Formula; Space group; Functional; Remark; E_f [eV atom⁻¹]
Ca₂NiP; Amm2; mBEEF; -; -0.69
Ta3Fe3Ni3AlGa2; Imm2; optB86b-vdW; doubtful: it includes the strain energy of another functional's geometry; -0.33